Computed values

We ran r2SCAN meta-GGA on Ga4As3N (P-43m) and found that its atomic volume is 19.4 Å^3/atom.
We ran r2SCAN meta-GGA on trigonal Ca3YMg2C6P4 (No. 156) and found that its atomic volume is 17.7 Å^3/atom.
We ran r2SCAN meta-GGA on VTcN4H4 (Pmma) and found that its atomic volume is 8.0 Å^3/atom.
We ran r²SCAN+rVV10 on tetragonal RuRh3In4 (No. 123) and found that its atomic volume is 16.2 Å^3/atom.
When monoclinic Y2AlTeSeBr3Cl2 (No. 5) is calculated with r2SCAN meta-GGA, the atomic volume is 34.2 Å^3/atom.
When triclinic NaLaSn2(P2S6)2 (No. 1) is calculated with r2SCAN meta-GGA, the atomic volume is 23.2 Å^3/atom.
When orthorhombic GeSiO4 (No. 65) is calculated with r²SCAN+rVV10, the atomic volume is 8.5 Å^3/atom.
When monoclinic IrSi3As3 (No. 8) is calculated with r2SCAN meta-GGA, the atomic volume is 18.5 Å^3/atom.
When monoclinic PbRh2TiO6 (No. 12) is calculated with r2SCAN meta-GGA, the atomic volume is 13.9 Å^3/atom.
We ran r²SCAN+U+rVV10 on monoclinic LiCaMgFeO4 (No. 11) and found that its atomic volume is 12.3 Å^3/atom.
We ran r²SCAN+rVV10 on monoclinic K2TiOS2 (No. 14) and found that its atomic volume is 25.2 Å^3/atom.
We ran r2SCAN meta-GGA on tetragonal LaZn2Ga2 (No. 139) and found that its atomic volume is 19.5 Å^3/atom.